Calculated properties

crystal & symmetry & method & remark & result \\
\hline
Au3 Pd2 Y1 & Imm2, orthorhombic & r2SCAN & - & N(EF) with SOC 0.22 per eV per atom \\
Au1 In4 Pt3 Sr2 & P-4m2, tetragonal & r2SCAN & - & V/N 24 A^3/atom \\
Ba3U2VO9 & P-3m1 & r²SCAN+U & - & electron band mass 4.30 m₀ \\
Sm(NO3)3·6H2O & P-1, triclinic & r²SCAN+rVV10 & - & me* (5° from [100]) 11 m₀; conduction-band effective mass at 18° to the b direction 39 m₀; me* at 4° from the ab-plane normal 50 m₀ \\
Mg3Ag2In3 & R32 & r2SCAN & - & interband contribution to ε2 at 3 eV 8.3; interband contribution to ε2 at 5 eV 1.7 \\
Ti3Ge & Pmmn & r2SCAN & - & nearest-neighbour spacing d(Ti–Ti) 2.70 Å; closest Ti–Ge contact distance 2.72 Å \\
Dy1 Er1 N4 Y2 & P2/m, monoclinic & r2SCAN & - & V/N 14 A^3/atom \\
Ge3 Hf2 N3 Ti4 & C2/c, monoclinic & r2SCAN & - & free-carrier plasma frequency 4.13 eV; rms electron group velocity at EF 4.25 ×10⁵ m/s; ρλ 13.3 ×10⁻¹⁶ Ω m²; lowest free-carrier plasma energy 2.72 eV; maximum plasma frequency 4.78 eV; ρλ product along the best axis 10.4 ×10⁻¹⁶ Ω m² \\
Sr2Au6ZnGe & C2/m & r2SCAN & - & V/N 23 A^3/atom \\
C1 Ru2 Si2 Y2 & C2/m, monoclinic & r2SCAN & - & E_f -0.9 eV/atom \\
CsK3Cd2H8 & P-3m1 & r2SCAN & - & effective hole mass parallel to the ab plane 3.0 m₀; hole effective mass along the c axis 5.7 m₀ \\
Hf3Ag5 & P4/mmm & r2SCAN & - & unscreened Drude plasma frequency ħω_p 3.62 eV; minimum unscreened ħω_p over polarizations 3.53 eV; position of the lowest plasmon resonance 11.87 eV; Q_LSP (−ε′/ε″) at 633 nm 0.26; percentage of solar radiation absorbed by an opaque slab 34 %; luminous transmittance of a 10 nm thick film 19 % \\
In5 Se8 Zn1 & F-43m, cubic & r²SCAN+rVV10 & - & V/N 26 A^3/atom \\
Al1 Ga3 Ni4 & P4/mmm, tetragonal & r2SCAN & - & n(Al 3p) per atom summed over filled states 2.4; mean energy of the filled aluminum 3p states measured from the Fermi level -4.67 eV \\
Bi2 Ga1 In4 & Cmmm, orthorhombic & r²SCAN+rVV10 & - & ρλ along the worst axis 13.8 ×10⁻¹⁶ Ω m² \\
Co3 Hf2 Y1 & P4/mmm, tetragonal & r2SCAN & metallic, and in good metals electrons carry most of the heat & B/G ratio 1.70; longitudinal wave speed cL 4.69 km/s; transverse wave speed cT 2.69 km/s; average acoustic velocity 2.99 km/s; T_Debye 347 K; amorphous limit of the lattice thermal conductivity 0.85 W/m-K \\